Simulation summary

GGA-PBEsol run on Ni2PdO4 [Cmmm] finished: calculated E_gap = 0.7 eV
AM05 run on orthorhombic AlCuTi [Immm], on the lattice of TiAuAl finished: calculated E_gap = 0.0 eV